At the r2SCAN level, cubic CdIn7 [Fm-3m] (remark: doubtful) shows a density of states within about 0.2 eV of the Fermi level of 0.343 states/eV per atom. According to optB86b-vdW, Zr2AlC MAX phase has a density of states within about 0.2 eV of the Fermi level of 0.344 states/eV per atom. According to r2SCAN, SnGe3 [R3m] (at 1 GPa) has a density of states within about 0.2 eV of the Fermi level of 0.032 states/eV per atom. At the PBEsol level, trigonal Co3Ti2Si [P-3m1] shows a density of states within about 0.2 eV of the Fermi level of 0.820 states/eV per atom, a spin polarisation near the Fermi level of 5.71 %, a largest spin moment on one atom of 0.941 μB, a magnetocrystalline anisotropy (positive for an easy axis) of 0.023 meV/atom, a magnetocrystalline anisotropy per volume (positive for an easy axis) of 0.317 MJ/m³ and an orbital moment of the most magnetic element of 0.022 μB. According to LDA, tetragonal V2CrMo [P4/mmm] has a density of states within about 0.2 eV of the Fermi level of 0.749 states/eV per atom, a mean Fermi velocity of 5.679 10⁵ m/s, a shear modulus (Hill average) of 78.28 GPa, a Young's modulus (Hill average) of 213.1 GPa, an elastic constant C11 of 354.2 GPa and an elastic constant C12 of 248.7 GPa. According to AM05, rhombohedral Co4Ga3Pb [R-3m] has a density of states within about 0.2 eV of the Fermi level of 0.689 states/eV per atom. According to WC, MoRu2Ni [P4/mmm] (+1.6% uniaxial strain along [100]) has a density of states within about 0.2 eV of the Fermi level of 0.697 states/eV per atom and a mean Fermi velocity of 4.413 10⁵ m/s. At the AM05 level, hexagonal La2PdNiBi2 [P-6m2] shows a density of states within about 0.2 eV of the Fermi level of 0.498 states/eV per atom. According to PBEsol+D3, tetragonal In [I4/mmm] (under uniaxial strain of +1% in the [001] direction) has a density of states within about 0.2 eV of the Fermi level of 0.393 states/eV per atom and a mean Fermi velocity of 16.39 10⁵ m/s. At the PBEsol level, orthorhombic MnFe3 [Pmma] shows a density of states within about 0.2 eV of the Fermi level of 1.152 states/eV per atom, a spin polarisation near the Fermi level of 47.09 % and a largest spin moment on one atom of 2.212 μB. According to PBEsol+SOC, cubic TbNiBi [F-43m] has a density of states within about 0.2 eV of the Fermi level of 2.739 states/eV per atom, a largest spin moment on one atom of 5.710 μB and a largest orbital moment on one atom, in size of 1.682 μB. According to HSE06, tetragonal ordered RhPdSb0.5As0.5 [P4mm] (under uniaxial strain of +2% in the [110] direction) has a density of states within about 0.2 eV of the Fermi level of 0.125 states/eV per atom. According to r2SCAN+rVV10, cubic HfAlIr2 [Fm-3m] has a density of states within about 0.2 eV of the Fermi level of 0.865 states/eV per atom and a mean Fermi velocity of 3.375 10⁵ m/s. According to r2SCAN+SOC, tetragonal Y2CuZn4Ga3 [P-4m2] (ε_biax = +2% in the (100) plane) has a density of states within about 0.2 eV of the Fermi level of 0.341 states/eV per atom, an energy relative to the unstrained cell of 7.633 meV/atom and a mean in-plane stress, positive in tension of 3.178 GPa. At the PBEsol level, tetragonal Y5LiIn4 [P4/mmm] (under uniaxial strain of +2.4% in the [100] direction) shows a density of states within about 0.2 eV of the Fermi level of 0.742 states/eV per atom, an energy relative to the unstrained cell of 1.149 meV/atom and a uniaxial stress, positive in tension of 0.138 GPa. According to SOGGA, trigonal Ta3CrAl2C2 [P3m1] ((0001) biaxial strain, ε_∥ = +3%, ε_⊥ = 0) has a density of states within about 0.2 eV of the Fermi level of 0.483 states/eV per atom, an energy relative to the unstrained cell of 33.28 meV/atom and a mean in-plane stress, positive in tension of 12.29 GPa. According to LDA, Co2IrAl4 [R-3m] (on the lattice of Co2NiAl4) has a density of states within about 0.2 eV of the Fermi level of 0.532 states/eV per atom. At the r2SCAN level, tetragonal CePtSi [I41md] (1.5 GPa) shows a density of states within about 0.2 eV of the Fermi level of 1.512 states/eV per atom. At the PBEsol level, orthorhombic Ca2RuCoSn4 [Amm2] shows a density of states within about 0.2 eV of the Fermi level of 0.536 states/eV per atom, a shear modulus (Hill average) of 41.80 GPa, a Young's modulus (Hill average) of 106.2 GPa, a Poisson's ratio (Hill average) of 0.271, a longitudinal speed of sound in a polycrystal of 4.353 km/s and a transverse speed of sound in a polycrystal of 2.441 km/s. According to PBEsol, Na2Li2MoO4 [C2/m] has a density of states within about 0.2 eV of the Fermi level of 0.363 states/eV per atom and a spin polarisation near the Fermi level of 97.55 %. According to rMS-RPBEl, tetragonal TaSbRh6 [P4/mmm] (under uniaxial strain of -1.2% in the [110] direction) has a density of states within about 0.2 eV of the Fermi level of 0.540 states/eV per atom. According to optB88-vdW, monoclinic Sn3Te4 [C2/m] (4.5 GPa) has a density of states within about 0.2 eV of the Fermi level of 0.322 states/eV per atom. At the BEEF-vdW level, monoclinic BiVSe4 [C2/m] (at the lattice parameters of BiTaSe4) shows a density of states within about 0.2 eV of the Fermi level of 0.735 states/eV per atom, a spin polarisation near the Fermi level of 50.58 % and a largest spin moment on one atom of 0.879 μB. According to r2SCAN, hexagonal W4GaGeC2 [P-6m2] has a density of states within about 0.2 eV of the Fermi level of 0.442 states/eV per atom. According to PBEsol, B2 RuAl [Pm-3m] (+0.8% biaxial strain in the (110) plane) has a density of states within about 0.2 eV of the Fermi level of 0.785 states/eV per atom, a mean Fermi velocity of 5.613 10⁵ m/s, an energy relative to the unstrained cell of 2.236 meV/atom and a mean in-plane stress, positive in tension of 3.318 GPa. According to PBEsol, orthorhombic MnFe5GeGa [Amm2] (under uniaxial strain of +1.5% in the [010] direction, other dimensions fixed) has a density of states within about 0.2 eV of the Fermi level of 0.835 states/eV per atom, a spin polarisation near the Fermi level of 14.32 %, a largest spin moment on one atom of 2.207 μB, an energy relative to the unstrained cell of 2.241 meV/atom and a uniaxial stress, positive in tension of 4.087 GPa. At the rSCAN level, NiSbSn [R-3m] (-1.5% biaxial strain in the (0001) plane, other dimensions held) shows a density of states within about 0.2 eV of the Fermi level of 0.474 states/eV per atom. At the SG4 level, Cu5In2Sn2 [P-3m1] (at 0.5 GPa) (remark: doubtful: the average over energy may be far from the value at the Fermi level itself, and can even change the other way) shows a density of states within about 0.2 eV of the Fermi level of 0.361 states/eV per atom. According to HSE12s, hexagonal SrAgPb [P-62m] has a density of states within about 0.2 eV of the Fermi level of 0.387 states/eV per atom. At the PBEsol level, orthorhombic BiInSb2Te6 [Imm2] (shear strain of +1.2% between the [001] and [010] directions) shows a density of states within about 0.2 eV of the Fermi level of 0.461 states/eV per atom, an energy relative to the unstrained cell of 0.004 meV/atom and a shear stress of 0.012 GPa. At the r2SCAN+rVV10 level, hexagonal VTe2 [P63mc] (0.5 GPa) shows a density of states within about 0.2 eV of the Fermi level of 0.698 states/eV per atom and a spin polarisation near the Fermi level of 74.69 %. At the vdW-DF-cx level, orthorhombic RbNa2Bi [Cmcm] shows a density of states within about 0.2 eV of the Fermi level of 0.143 states/eV per atom.